a-SiO₂ with a surface OH coverage of 4.1 per nm², reaction [C2H2N3]* + Mo(CO)6 → [C2H2N3]Mo(CO)5* + CO at a full inhibitor layer of 1,2,4-triazole (bound by triazole + OH* → C2H2N3* + H2O; 3.4 per nm²), surface cell area 1.45 nm², p = 10 Pa | transition-state theory on ωB97M-V//r2SCAN+rVV10 (remark: not checked against measurements; an unconfirmed saddle; one patch of a glass that a learned potential made; the slab has a lower form; with estimated vibrations) | base-10 logarithm of the per-site net rate in s⁻¹ at 150 °C, assuming no competing reactions: -9.1 | base-10 logarithm of the per-site net rate in s⁻¹ at 250 °C, assuming no competing reactions: -7.3 | base-10 logarithm of the per-site net rate in s⁻¹ at 350 °C, assuming no competing reactions: -6.0
Ru(0001)-(2×2) with 0.25 ML of O in hcp sites, C atom (bonded to H, C and N; C-C 1.36 Å, C-N 1.38 Å) of intact adsorbed imidazole, coverage = 0.99/nm2 | RPBE ΔSCF on r2SCAN+rVV10 geometries (remark: not checked against measurements) | core-level C 1s binding-energy shift (relative to C bonded to H, C and N in gaseous imidazole, 1.37 and 1.37 Å from its heavy neighbours, after adding the adsorbate-free surface's work function): -0.49 eV
amorphous InGaZnO₄ with a low mass density of 5.24 g cm⁻³, O atom (bonded to 1 In, 2 Ga and 1 Zn; 3.50 Å from the defect) at an O vacancy holding one H (charge +1; as H on metal; the missing O was bonded to 2 In and 1 Zn; nearest metals In at 2.0 Å, In at 2.1 Å, Zn at 2.2 Å, Zn at 3.1 Å and Ga at 3.2 Å) | DFT-r2SCAN (remark: not checked against measurements; a learned potential made the glass; without the cell's charged background, about 0.2 eV higher per unit of positive charge; with the core hole its sign may differ) | O 1s BE shift (initial state only) vs. mean O BE of the defect-free film: -0.21 eV | ΔEB(O 1s, initial state) with respect to the same site in the defect-free cell: -0.01 eV
bare Mo(110), F atom (in F3Si; bonded to Si, and to Mo of the surface; one of 2 alike) of reacted SiF4 (split into F3Si (on Mo) and F (on Mo)), coverage 0.89 per nm² | r2SCAN ΔSCF on r2SCAN+rVV10 geometries (remark: its lab check passed, but had no case like this; other products may be lower) | Fermi-referenced F 1s XPS binding energy calibrated to a single measured peak: 685.82 eV